First-principles data

According to PBE, AuInSnO₄ [Pmc2₁] has a formation energy of -1.05 eV/atom. At the LDA level, germanium telluride [Pnma] (remark: doubtful: it includes the strain energy of another functional's geometry) shows a formation energy of -0.05 eV/atom. In experiments on GeTe (R3m), the formation enthalpy is -33.5 kJ/mol, or -0.174 eV/atom. At the MACE-MPA-0 (machine-learned potential) level, SnCdO₂ [P4/nmm] (remark: doubtful: it includes the strain energy of another functional's geometry) shows a formation energy of -1.13 eV/atom. According to PBE, tantalum pentoxide [Cmmm] has a formation energy of -2.85 eV/atom. As measured, Ta2O5 (phase not stated) has a formation enthalpy of -2100 kJ/mol, or -3.1 eV/atom (298 K). According to PBE, Ba3Ti2SnO9 [Cmmm] has a formation energy of -2.81 eV/atom. At the r²SCAN+rVV10 level, ScNb₂VB₄ [P1] (P1 order with 59% unlike pairs) shows a formation energy of -0.74 eV/atom. According to PBE, MnPtTe₂ [P-3m1] has a formation energy of -0.13 eV/atom. At the revPBE level, vanadium pentoxide [I4/mmm] (remark: doubtful: it includes the strain energy of another functional's geometry) shows a formation energy of -1.89 eV/atom. As measured, V2O5 (Pmmn) has a formation enthalpy of -373 kcal/mol (298 K). According to MACE-MPA-0 (machine-learned potential), Zn₃PSb [Pmm2] has a formation energy of -0.02 eV/atom. At the PBEsol level, ordered Sn₀.₁₂₅Ge₀.₈₇₅ [P3m1] shows a formation energy of 0.04 eV/atom. According to PBEsol, SnSrTi₂O₆ [Fm-3m] has a formation energy of -2.79 eV/atom. According to PBEsol, Y₂Sc₂InN₅ [I4/mmm] (remark: doubtful: it includes the strain energy of another functional's geometry) has a formation energy of -1.50 eV/atom. At the LDA level, GaAlBAs₃ [P6₃mc] (remark: doubtful: it includes the strain energy of another functional's geometry) shows a formation energy of 0.16 eV/atom. According to LDA, Rb₂InScSe₄ [I-42m] has a formation energy of -1.20 eV/atom. According to PBE, LaYRh₆Sn₄ [P6/mmm] has a formation energy of -0.62 eV/atom. At the LDA level, Sn₆C₅Ge [P31m] shows a formation energy of 0.80 eV/atom. At the PET-OMAD-S (machine-learned potential) level, WMo₂C₃ [P-6m2] shows a formation energy of -0.23 eV/atom. According to optB88-vdW, Ni₃Cu₃Sn₂ [Pmm2] has a formation energy of 0.00 eV/atom. At the PBEsol level, MgCdZnTe₃ [P3m1] (remark: doubtful: it includes the strain energy of another functional's geometry) shows a formation energy of -0.50 eV/atom. According to WC, AgBeP [P4/nmm] (remark: doubtful: it includes the strain energy of another functional's geometry) has a formation energy of -0.03 eV/atom. According to PBEsol+D3, Mg₂Ge₂N₃Cl₃ [R3] (remark: doubtful: it includes the strain energy of another functional's geometry) has a formation energy of -0.89 eV/atom. At the TPSS level, ordered SnSe₀.₇₅Te₀.₂₅ [R-3m] (remark: doubtful: it includes the strain energy of another functional's geometry) shows a formation energy of -0.44 eV/atom. According to PBE, Li₂ZnSnS₄ [I-42m] has a formation energy of -0.91 eV/atom. At the PBEsol level, stannite Cu2ZnGeSe4 [I-42m] shows a formation energy of -0.34 eV/atom. According to PET-OMat-S+D3(BJ) (machine-learned potential), Cs₃La₃Si₂Cl₄ [Cc] has a formation energy of -1.35 eV/atom. According to PBE+U, GdCr₁₀Ga₃C [Fmm2] has a formation energy of 0.03 eV/atom. At the WC level, HfTa₂WC₄ [R3m] (remark: doubtful: it includes the strain energy of another functional's geometry) shows a formation energy of -0.59 eV/atom. According to PET-OMat-S (machine-learned potential), Ag2SrSnS4 [C2/m] has a formation energy of -0.63 eV/atom. According to PBEsol, Ge₄HfSnO₈ [P2/m] has a formation energy of -1.78 eV/atom. According to MACE-MPA-0 (machine-learned potential), Cd₃SnS₂Se₂ [P3m1] has a formation energy of -0.53 eV/atom. According to r²SCAN, ordered Hf₀.₅Zr₀.₅S₂ [P2₁/m] (remark: doubtful: it includes the strain energy of another functional's geometry) has a formation energy of -1.76 eV/atom. According to vdW-DF-C09, Sr₂HfSnO₆ [P4/mmm] (remark: doubtful: it includes the strain energy of another functional's geometry) has a formation energy of -3.04 eV/atom.